Computed values

## SiH3 adsorbed on Si-terminated NiSi2(111) precovered with 3.3 acac per nm², 1.54 nm² cell, acac: acetylacetonate
optB88-vdW//rev-vdW-DF2 results
remark: the same calculation in rev-vdW-DF2 missed its lab check on clean surfaces; the clean surface's cell may differ in width
change in adsorption energy from the clean surface (positive if weaker): 0.20 eV

## Si$_{2}$H$_{6}$ coadsorbed with a pre-existing acetylacetonate adlayer (1.9 acac per nm²) on a Ni/Si-terminated NiSi(111) slab, 1.54 nm² cell, acac: acetylacetonate
r²SCAN+rVV10//rev-vdW-DF2 results
remark: the same calculation in rev-vdW-DF2 missed its lab check on clean surfaces; an adsorbed state may be short-lived; the clean surface's cell may differ in width; it binds differently on the clean surface
change in adsorption energy from the clean surface (positive if weaker): 0.15 eV